First-principles data

* TiV5 in C2/m, Zr replacing Ti (Zr_{Ti}), site fraction 1/4: optB88-vdW density of states within about 0.4 eV of the Fermi level 1.588 states/eV per atom
* NbMoGe4 in C2/m, (100) face, slab thickness = 12.5 Å: SCAN+rVV10 (remark: doubtful: it includes the strain energy of another functional's geometry) surface energy 1.67 J/m2
* BaCaPt2Ga2 in P-3m1, Hf substituting for Ca, 1 in 4: r2SCAN substitution energy -0.07 eV
* Ga4AlSb5 in Cm, neutral missing Ga atom (V_{Ga}) (site 2 of 4), supercell of 30 atoms: PBE0 (remark: doubtful: a hybrid seldom loses a moment, so this one has probably kept a false state from its start) calculated gap between filled and empty levels 0.000 eV, net spin moment of the cell 0.000 μB, largest spin moment on one atom 0.000 μB